DFT results

According to r2SCAN, TlP in F-43m has a magnetic moment per atom of 0.00 μB/atom. According to PBE, the thallium manganese chromium fluoride TlMnCrF$_{6}$ in F-43m has a magnetic moment per atom of 0.89 μB/atom. According to r2SCAN, the Pd-Hg-In compound Pd$_{2}$HgIn in P4/mmm has a V/N of 17.5 A^3/atom. According to r²SCAN+rVV10, CsRbTc2Cl6 in Fm-3m has a mass density of 3.73 g/cc, an energy above the convex hull of competing phases of 262 meV/atom and an atomization energy per atom of 3.61 eV/atom. According to PBE, the lithium zinc chromium oxide Li$_{2}$ZnCr$_{2}$O$_{8}$ in P-4 has a mass density of 2.72 g/cc, an energy above the convex hull of competing phases of 32 meV/atom and an atomization energy per atom of 4.74 eV/atom. According to r2SCAN, InUNS$_{2}$ in P4/nmm (remark: the magnetic order is undecided) has a magnetic moment per atom of 0.33 μB/atom. According to HSE06, CsIn$_{2}$SbO$_{6}$ in C2/m has a calculated minimum direct band gap of 4.15 eV. At the PBE level, the cobalt chloride CoCl$_{2}$ in P2$_{1}$/c shows a magnetic moment per atom of 0.00 μB/atom.